[harmonic transition-state theory on RPBE//rev-vdW-DF2] the reaction Si2H6* + I* → SiH3SiH2* + HI* on Si-terminated TaSi2(10-12) (remark: an adsorbate has partly split; the surface itself rearranges): lg(kf/s⁻¹) at 200 °C, site-normalised, unit coverages = 2.9, lg(kf/s⁻¹) at 300 °C, site-normalised, unit coverages = 4.8, lg(kf/s⁻¹) at 400 °C, site-normalised, unit coverages = 6.1
[B2GP-PLYP-D3(BJ)//ωB97X-D3(BJ)] gaseous SeHBr, name: bromohydridoselenium (remark: not checked against measurements; spin-contaminated): vertical electron detachment energy of the anion = 3.13 eV
[ωB97M-V/SMD//B3LYP-D4] aqueous cleavage of the Ge-N bond of Ge(OH)3-NHGeH3 (a cluster model of germanium oxynitride) by acid hydrolysis with H3O⁺, associative pathway, 3 additional explicit waters, etchant concentration 1 mol/L (remark: this method missed its lab check; in ωB97M-V/SMD it lies below a neighboring minimum, so is no barrier from that side): relative Gibbs energy of TS2 (hydrogen transfer, 25 °C, separated reactants as zero) = -1.0 kJ/mol
[B3LYP-D4/C-PCM with no outer waters] aqueous [WOF3(H2O)2], distorted octahedral, doublet: O–H bond length of the H with the most positive partial charge = 0.974 angstrom, ZPE correction = 152.8 kJ/mol, W coordination number = 6
[transition-state theory on rev-vdW-DF2//r²SCAN+rVV10] bare Mo(110), Mo(CO)6 adsorbed on a full inhibitor layer of butyl(dimethylamino)dimethylsilane (bound by SiMe2(nBu)(NMe2) → SiC8H20N* + ½ H2; 2.0 per nm²), 1.54 nm² cell, gas at 10 Pa (remark: not checked against measurements; with estimated vibrations): base-10 logarithm of the equilibrium fractional coverage of the intact adsorbate at 250 °C, without reactions = -9.4
[r²SCAN+rVV10] Zn-doped anatase TiO2 with 1 Zn substituting for Ti and 1 oxygen vacancy per 8 formula units, lowest-energy configuration found, relaxed to zero stress, space group Cm (remark: not checked against measurements): avg. bond distance for Ti = 1.915 angstrom, shortest bond distance involving titanium = 1.766 angstrom, Ti-site ECoN = 5.4, maximum displacement of titanium atoms from their ideal sites = 0.33 angstrom, avg. bond distance for Zn = 2.005 angstrom, shortest bond distance involving zinc = 1.922 angstrom
[PBEsol ΔSCF on HSE06+D3(BJ) geometries] a-SiO2 on monolayer MoS2, Si atom (bonded to 4 O at 1.61 to 1.63 Å; 7.3 Å into the amorphous SiO2 from the interface) in a stack (remark: atoms' shifts narrowly missed their lab check; one small model of the interface; the frozen core made Si's shifts 12% too large in test molecules): Si 2p core-level shift with respect to the mean binding energy in the a-SiO2 interior = 0.08 eV, initial-state shift ΔEB of the Si 2p level relative to its mean in the interior of the amorphous SiO2 = 0.08 eV, Si 2p final-state shift vs. the mean BE inside the a-SiO2 layer = 0.00 eV
[HSE06] N_O defect in amorphous In2O3, in place of an O atom that had three In nearest neighbors at 2.02, 2.10 and 2.16 Å (remark: a learned potential made the glass; not checked against measurements, and a related check on crystals missed; a single hole may be bound too weakly; one site in one model): effective two-electron correlation energy (U_eff) = 0.60 eV
[r²SCAN-D4//ωB97X-D3(BJ)] the gas-phase dissociative electron attachment e⁻ + SnMe2Cl2 → SnMeCl2 + CH3⁻ (remark: not checked against measurements): thermodynamic threshold (T = 0 K) = 2.73 eV
[r²SCAN+rVV10] free-standing 1H-WS2 monolayer with one top-face S monovacancy and a single Se atom on the sheet (remark: barely checked against measurements): Eb (most stable site, vs. free atom, positive when bound) = 5.32 eV
[transition-state theory on r²SCAN+rVV10] (0001)-oriented β-Si3N4 surface exposing 6.0 Si-H sites/nm² and 6.0 NH sites/nm², reaction BuSH → SBu* + H* (by S-H scission, opening one of the surface's Si-N bonds; BuSH = butanethiol), A = 1.50 nm², P = 10 Pa (remark: this method missed its lab check on sticking probabilities; a lower path may exist; the product can fall back, so it assumes a further step that takes 1 s; with estimated vibrations): log10 of the net turnover frequency in s⁻¹ at 150 °C, neglecting competing reactions = -21.2, log10 of the net turnover frequency in s⁻¹ at 250 °C, neglecting competing reactions = -19.8, log10 of the net turnover frequency in s⁻¹ at 350 °C, neglecting competing reactions = -18.9, log10 of the net turnover frequency in s⁻¹ at 450 °C, neglecting competing reactions = -18.2
[r2SCAN] rock salt GaN with Lu on 16.7% of the cation sites, stress-free, one quasi-random Ga40Lu8N48 cell (remark: the same calculation in HSE06 missed its lab check): calculated band gap (counting any defect levels) = 1.6 eV